r²SCAN+DMFT at 600 K, paramagnetic gives In2Tc2O7 [Fd-3m] (double counting: following, bands: r2scan, kelvin: 600) a DMFT persistent local moment of 2.64 Bohr magnetons and a DMFT local moment μ_loc (instantaneous) of 2.88 Bohr magnetons.